Calculated properties

formula  symmetry  system  theory  remark  Fermi contact term of the ¹¹⁹Sn hyperfine interaction [MHz]  ¹¹⁹Sn dipolar hyperfine coupling T (A∥ = a_iso + 2T) [MHz]
rutile SnO2  P4_2/mnm  nickel substituting for tin (Ni_Sn), charge +1, spin 1/2, about C2v symmetry, nucleus: Sn with 6 O at 2.06 to 2.09 Å, 4.89 Å from the atom with the most spin, mean of 4 alike  HSE06  the isotropic part lacks core polarization  9.85  -0.52